binary-encounter-Bethe (BEB) theory on G0W0 levels//ωB97X-D3(BJ) predicts that gaseous WCl5(NHtBu) (name: (tert-butylamido)pentachlorotungsten) (remark: not checked against measurements) has a total electron-impact ionization cross section at 12 eV of 1.00 Å², a total electron-impact ionization cross section at 15 eV of 5.17 Å², a total electron-impact ionization cross section at 20 eV of 13.9 Å², a total electron-impact ionization cross section at 30 eV of 25.6 Å², a total electron-impact ionization cross section at 50 eV of 34.7 Å² and a total electron-impact ionization cross section at 70 eV of 36.3 Å².
binary-encounter-Bethe (BEB) theory on G0W0 levels//ωB97X-D3(BJ) predicts that gaseous Nb(O)H(OiPr)2 (name: hydridodiisopropoxooxoniobium) (remark: not checked against measurements) has a total electron-impact ionization cross section at 12 eV of 0.459 Å², a total electron-impact ionization cross section at 15 eV of 2.92 Å², a total electron-impact ionization cross section at 20 eV of 8.82 Å², a total electron-impact ionization cross section at 30 eV of 17.5 Å², a total electron-impact ionization cross section at 50 eV of 25.0 Å² and a total electron-impact ionization cross section at 70 eV of 27.0 Å².